Calculated properties

a single Pd adatom at a close-packed step of fcc Co(100) was studied in RPBE, where its distance to the nearest Co atom at the step's foot equals 2.59 Å, its atoms-in-molecules (Bader) charge at the step foot equals -0.33 e and its Hirshfeld spin moment, absolute value, at the step's foot equals 0.30 μB.